Compound & System & Theory & Remark & Energy of substitutional C above the most favourable C configuration there [eV] & Energy difference between interstitial C and the most stable state of C there [eV] \\
\hline
C transport along the (10$\bar{1}$1)/[1$\bar{2}$10] symmetric tilt grain boundary in hexagonal close-packed Ru & - & RPBE & the same calculation in r2SCAN missed its lab check & 1.39 & 0.00 \\
C diffusion along the Σ5(210)[001] symmetric tilt GB in bcc W & - & DFT-PBEsol & the same calculation in r2SCAN missed its lab check & 0.11 & 0.00 \\
carbon diffusion along the (001) Σ5 twist boundary in fcc Ir & - & DFT-r2SCAN & this method missed its lab check & 0.56 & 0.00 \\
C diffusion along the coincidence interface of Rh(111) with N-terminated wurtzite AlN(000-1) & near-coincidence 4:3 cell, rotated through 30°, AlN layer under -0.1% and -0.1% in-plane strain & DFT-r2SCAN & this method missed its lab check; an idealized interface & 0.56 & 0.00 \\